r²SCAN run on Tm₂S₃ (dithulium trisulfide) (C2/m, monoclinic) finished: B0 = 29 GPa
r²SCAN run on V₃TiSr₄O₁₂ (Im3̄m, cubic) finished: atomic volume = 11.5 Å³ per atom